- SrCaMg4Al4N8 (P1, #1), ε_biax = +2.25% in the (001) plane: DFT (r2SCAN) computed smallest valence-to-conduction band gap at the same k-point 2.933 eV
- Ca2AuO2Cl (R-3m, #166), (0001) biaxial strain, ε∥ = +2%, ε⊥ = 0: RS-DDH computed smallest valence-to-conduction band gap at the same k-point 4.930 eV